defect complex of an oxygen vacancy and an added nitrogen atom near the a-Al2O3/a-InGaZnO4 heterointerface, 1.6 Å deep in a-InGaZnO4, measured from interface 2 | TASK (remark: one site in one model; a metastable level in HSE06; the glass itself may hold the carrier; includes a wider rearrangement of the stack; an unsure charge correction; the same calculation in HSE06 missed its lab check) | E_t − E_v (+3/+2), a-InGaZnO4: 1.55 eV
V_O defect in the interface region of a-SiO2 on a-InGaZnO4, at a depth of 4.2 Å in amorphous InGaZnO4 from interface 1, with 1 Ga and 2 In nearest neighbors | HSE06 hybrid DFT (remark: one site in one model; the glass itself may hold the carrier; a nearby site is lower; a lower state of another sort isn't counted; not converged with the cell's size; a lower structure may be missing; this method missed its lab check) | E_t − E_v (+2/0), a-InGaZnO4: 2.50 eV | separation between the amorphous InGaZnO4 conduction-band edge and the +2/0 trap level, E_C − E_t: 0.12 eV | E_t − E_v (+2/0), a-SiO2: 2.87 eV | separation between the amorphous SiO2 conduction-band edge and the +2/0 trap level, E_C − E_t: 4.61 eV